Simulation summary

Calculations on an ordered monolayer of the carboxylic acid C12H24O2 (R-COOH → RCOO* + ½ H2, R = undecyl) on bare W(110) (4.72 molecules per nm², 1 per cell) with BEEF-vdW on rev-vdW-DF2 geometries (remark: not checked against measurements; a carboxylate has bent over, and binds through its carbon too) yield an energy of reaction per attached molecule starting from the unfunctionalised substrate and the gas (negative if downhill) of -2.29 eV.
With optB88-vdW on rev-vdW-DF2 geometries, we obtain for an ordered monolayer of the carboxylic acid C12H25NO2 (R-COOH → RCOO* + ½ H2, R = 11-aminoundecyl) on clean Rh(111) (2-molecule cell, 4.6 molecules/nm²) (remark: not checked against measurements) an energy of reaction per attached molecule starting from the unfunctionalised substrate and the gas (negative if downhill) of -2.28 eV.
Calculations on an ordered monolayer of the phosphonic acid C4H11O3P (R-PO(OH)2 → RPO3* + H2, R = butyl) on clean (110) facet of RuAl (2-molecule cell, 3.19 molecules/nm²) with BEEF-vdW on rev-vdW-DF2 geometries (remark: not checked against measurements; r2SCAN+rVV10's magnetism here may be an artefact; the molecules pull a cation off the surface, and may etch it) yield an energy of reaction per attached molecule starting from the unfunctionalised substrate and the gas (negative if downhill) of -2.40 eV.
Calculations on an ordered monolayer of the phosphonic acid C2H7O3P (R-PO(OH)2 → RPO3H* + ½ H2, R = ethyl) on clean Al(111) (1-molecule cell, 4.84 molecules/nm²) with r2SCAN+rVV10 on rev-vdW-DF2 geometries (remark: not checked against measurements; a thicker slab binds a little more weakly) yield an energy of reaction per attached molecule starting from the unfunctionalised substrate and the gas (negative if downhill) of -2.57 eV.
With BEEF-vdW on rev-vdW-DF2 geometries, we obtain for an ordered monolayer of the phosphonic acid C18H39O3P (R-PO(OH)2 → RPO3H* + ½ H2, R = octadecyl) on clean (100) facet of TiN (2-molecule cell, 4.48 molecules/nm²) (remark: not checked against measurements) an energy of reaction per attached molecule starting from the unfunctionalised substrate and the gas (negative if downhill) of -3.76 eV and a work function of the surface without the monolayer of 3.14 eV.
With r2SCAN+rVV10 on rev-vdW-DF2 geometries, we obtain for an ordered monolayer of the phosphonic acid C18H39O3P (R-PO(OH)2 → RPO3H* + ½ H2, R = octadecyl) on clean Ni(111) (1-molecule cell, 3.85 molecules/nm²) (remark: not checked against measurements) an energy of reaction per attached molecule starting from the unfunctionalised substrate and the gas (negative if downhill) of -3.24 eV and a work function of the surface without the monolayer of 5.01 eV.
Calculations on an ordered monolayer of the amine C8H19N (R-NH2 → RNH2*, R = octyl) on clean hexagonal La$_{2}$O$_{3}$(0001) (2-molecule cell, 4.99 molecules/nm²) with r2SCAN+rVV10 on rev-vdW-DF2 geometries (remark: not checked against measurements) yield an energy of reaction per attached molecule starting from the unfunctionalised substrate and the gas (negative if downhill) of -1.13 eV.
With r2SCAN+rVV10 on rev-vdW-DF2 geometries, we obtain for an ordered monolayer of the alkene C12H7F17 (C-H* + R-CH=CH2 → C-CH2CH2R*, R = 1H,1H,2H,2H-perfluorodecyl) on diamond(111) with each outermost C atom bearing one H (1-molecule cell, 3.04 molecules/nm²) (remark: not checked against measurements) an energy of reaction per attached molecule starting from the unfunctionalised substrate and the gas (negative if downhill) of -1.30 eV.
With BEEF-vdW on rev-vdW-DF2 geometries, we obtain for an ordered monolayer of the carboxylic acid C9H18O2 (R-COOH → RCOO* + ½ H2, R = octyl) on clean Ru(10$\bar{1}$0) (2-molecule cell, 3.49 molecules/nm²) (remark: not checked against measurements) an energy of reaction per attached molecule starting from the unfunctionalised substrate and the gas (negative if downhill) of -2.01 eV and a work function of the surface without the monolayer of 4.95 eV.
With BEEF-vdW on rev-vdW-DF2 geometries, we obtain for an ordered monolayer of the carboxylic acid C12H24O3 (R-COOH → RCOO* + ½ H2, R = 11-hydroxyundecyl) on clean Pt(111) (2-molecule cell, 4.28 molecules/nm²) (remark: not checked against measurements) an energy of reaction per attached molecule starting from the unfunctionalised substrate and the gas (negative if downhill) of -0.51 eV and a work function of the surface without the monolayer of 5.92 eV.
With r2SCAN+rVV10 on rev-vdW-DF2 geometries, we obtain for an ordered monolayer of the aminosilane C15H36N2Si (O-H* + R-SiMe2(NMe2) → O-SiMe2R* + HNMe2, R = 11-aminoundecyl) on (0001) face of 4H-SiC fully covered with OH, one on each surface Si atom (1-molecule cell, 2.04 molecules/nm²) (remark: not checked against measurements; on the hexagonally stacked one of this polytype's two terraces) an energy of reaction per attached molecule starting from the unfunctionalised substrate and the gas (negative if downhill) of -1.20 eV.
Calculations on an ordered monolayer of the thiol C6H5F9S (R-SH → RS* + H*, R = 1H,1H,2H,2H-perfluorohexyl, H* on a surface anion) on uncoated rutile-phase TiO$_{2}$(110) (2-molecule cell, 2.09 molecules/nm²) with BEEF-vdW on rev-vdW-DF2 geometries (remark: not checked against measurements; sensitive to the slab's thickness) yield an energy of reaction per attached molecule starting from the unfunctionalised substrate and the gas (negative if downhill) of -1.01 eV.
Calculations on an ordered monolayer of the alkyne C14H26 (R-C≡CH → RCC* + ½ H2, R = dodecyl) on clean Ta(110) (1-molecule cell, 4.35 molecules/nm²) with optB88-vdW on rev-vdW-DF2 geometries (remark: not checked against measurements) yield an energy of reaction per attached molecule starting from the unfunctionalised substrate and the gas (negative if downhill) of -5.09 eV.
Calculations on an ordered monolayer of the phosphonic acid C8H19O3P (R-PO(OH)2 → RPO3H* + H*, R = octyl, H* on a surface anion) on bare tetragonal SrTiO3(001), SrO-ended (3-molecule cell, 4.95 molecules/nm²) with optB88-vdW on rev-vdW-DF2 geometries (remark: not checked against measurements) yield an energy of reaction per attached molecule starting from the unfunctionalised substrate and the gas (negative if downhill) of -3.70 eV.
With r2SCAN+rVV10 on rev-vdW-DF2 geometries, we obtain for an ordered monolayer of the thiol C7H8S (R-SH → RS* + ½ H2, R = benzyl) on bare Cu(100) (4.51 molecules per nm², 2 per cell) (remark: not checked against measurements; without the metal adatoms that real thiolates bind) an energy of reaction per attached molecule starting from the unfunctionalised substrate and the gas (negative if downhill) of -2.11 eV.
With r2SCAN+rVV10 on rev-vdW-DF2 geometries, we obtain for an ordered monolayer of the phosphonic acid C10H6F17O3P (R-PO(OH)2 → RPO3H* + ½ H2, R = 1H,1H,2H,2H-perfluorodecyl) on clean Pd(111) (1-molecule cell, 2.54 molecules/nm²) (remark: not checked against measurements; r2SCAN+rVV10's magnetism here may be an artefact; without spin, though the layer may be magnetic) an energy of reaction per attached molecule starting from the unfunctionalised substrate and the gas (negative if downhill) of -1.98 eV.
Calculations on an ordered monolayer of the alcohol C10H5F17O (R-OH → RO* + H*, R = 1H,1H,2H,2H-perfluorodecyl, H* on a surface anion) on (001) face of bare monoclinic ZrO$_{2}$ (2-molecule cell, 2.48 molecules/nm²) with BEEF-vdW on rev-vdW-DF2 geometries (remark: not checked against measurements; the surface may rebuild to a lower form) yield an energy of reaction per attached molecule starting from the unfunctionalised substrate and the gas (negative if downhill) of -2.35 eV.
Calculations on an ordered monolayer of the phosphonic acid C4H11O3P (R-PO(OH)2 → RPO3H* + ½ H2, R = butyl) on bare WC(0001), ending in W (1-molecule cell, 3.42 molecules/nm²) with BEEF-vdW on rev-vdW-DF2 geometries (remark: not checked against measurements) yield an energy of reaction per attached molecule starting from the unfunctionalised substrate and the gas (negative if downhill) of -2.37 eV and a work function of the surface without the monolayer of 5.09 eV.
With rev-vdW-DF2, we obtain for an ordered monolayer of the thiol C11H24OS (R-SH → RS* + ½ H2, R = 11-hydroxyundecyl) on bare Ir(111) (4.49 molecules per nm², 2 per cell) (remark: not checked against measurements; a thicker slab probably binds a little more strongly) an energy of reaction per attached molecule starting from the unfunctionalised substrate and the gas (negative if downhill) of -2.70 eV and a reaction energy per unit area relative to the uncoated surface and gas-phase molecules (negative = favorable) of -12.1 eV/nm².
Calculations on an ordered monolayer of the carboxylic acid C7HF5O2 (R-COOH → RCOO* + ½ H2, R = pentafluorophenyl) on clean Au(111) (2-molecule cell, 3.43 molecules/nm²) with rev-vdW-DF2 (remark: not checked against measurements; without the herringbone reconstruction) yield an energy of reaction per attached molecule starting from the unfunctionalised substrate and the gas (negative if downhill) of -0.14 eV, a reaction energy per unit area relative to the uncoated surface and gas-phase molecules (negative = favorable) of -0.5 eV/nm² and a work function of the surface without the monolayer of 5.49 eV.
Calculations on an ordered monolayer of the sulfonic acid C10H5F17O3S (R-SO3H → RSO3* + H*, R = 1H,1H,2H,2H-perfluorodecyl, H* on a surface anion) on bare GaN(10-10) (3.04 molecules per nm², 1 per cell) with rev-vdW-DF2 (remark: not checked against measurements) yield an energy of reaction per attached molecule starting from the unfunctionalised substrate and the gas (negative if downhill) of -4.48 eV and a reaction energy per unit area relative to the uncoated surface and gas-phase molecules (negative = favorable) of -13.6 eV/nm².
Calculations on an ordered monolayer of the thiol C4H10S (R-SH → RS* + ½ H2, R = butyl) on clean Nb(110) (1-molecule cell, 4.34 molecules/nm²) with optB88-vdW on rev-vdW-DF2 geometries (remark: not checked against measurements) yield an energy of reaction per attached molecule starting from the unfunctionalised substrate and the gas (negative if downhill) of -3.07 eV.
With optB88-vdW on rev-vdW-DF2 geometries, we obtain for an ordered monolayer of the thiol C11H24S (R-SH → RS* + H*, R = undecyl, H* on a surface anion) on uncoated rutile-phase SnO$_{2}$(110) (2-molecule cell, 3.11 molecules/nm²) (remark: not checked against measurements; sensitive to the slab's thickness) an energy of reaction per attached molecule starting from the unfunctionalised substrate and the gas (negative if downhill) of -3.05 eV.
With BEEF-vdW on rev-vdW-DF2 geometries, we obtain for an ordered monolayer of the thiol C12H26S (R-SH → RS* + H*, R = dodecyl, H* on a surface anion) on adsorbate-free α-Al$_{2}$O$_{3}$(1$\bar{1}$02) (2-molecule cell, 2.74 molecules/nm²) (remark: not checked against measurements) an energy of reaction per attached molecule starting from the unfunctionalised substrate and the gas (negative if downhill) of -1.79 eV.